Computed values

PBEsol on HSE06 geometries gives C on O's site next to Sc on Zr's site in monoclinic ZrO2 (P21/c) (charge +1, spin 1, on the O site with 3 Zr at a mean 2.09 Å, about C1 symmetry, nucleus: Zr with 6 O at 2.10 to 2.23 Å and 1 C at 2.37 Å, 2.37 Å from the atom with the most spin) (remark: the isotropic part lacks core polarization) an axial hyperfine parameter b of ⁹¹Zr (defined by A∥ = a + 2b) of -6.02 MHz.